Simulation summary

PET-MAD-S 1.6 (machine-learned potential) run on Ti4TaRu3Al2 (P4mm) (remark: doubtful: it relaxed to a cell whose proportions differ from the given one's by over 8%) finished: isotropic shear modulus μ (Hill approximation) = 63.89 GPa, Young's modulus (Voigt–Reuss–Hill average) = 168.7 GPa, single-crystal elastic constant C11 = 236.1 GPa, single-crystal elastic constant C12 = 125.7 GPa, single-crystal elastic constant C13 = 125.8 GPa, single-crystal elastic constant C33 = 190.3 GPa
r2SCAN run on Bi2La3Se (P-3m1, no. 164), (10-10) face, 15.7 Å film finished: density of states N(E) averaged over approximately EF ± 0.2 eV = 0.448 states/eV per atom
PET-OMat-S (machine-learned potential) run on Co3Ni5 (Cmmm) finished: average volume per atom = 10.8 Å3/atom
SG4 run on Br4Cl2NiRb2 (I4/mmm, no. 139), (101) face, 11.6 Å film (remark: doubtful: it includes the strain energy of another functional's geometry) finished: surface energy = 0.06 J m⁻²